SnAg<sub>2</sub>MgTe<sub>2</sub>Se<sub>2</sub> (Fmm2, no. 42) | LDA (remark: doubtful: it includes the strain energy of another functional's geometry) | excess enthalpy over a mechanical mixture of I-42m MgAg<sub>2</sub>SnTe<sub>4</sub> and I-42m MgAg<sub>2</sub>SnSe<sub>4</sub>: 10.20 meV/atom
MgAg2SnTe3Se (Cm) | HSE06 | excess enthalpy over a mechanical mixture of I-42m MgAg<sub>2</sub>SnTe<sub>4</sub> and I-42m MgAg<sub>2</sub>SnSe<sub>4</sub>: 6.342 meV/atom
SnAg<sub>2</sub>MgTeSe<sub>3</sub> (Cm, no. 8) | HSE06 | excess enthalpy over a mechanical mixture of I-42m MgAg<sub>2</sub>SnTe<sub>4</sub> and I-42m MgAg<sub>2</sub>SnSe<sub>4</sub>: 6.404 meV/atom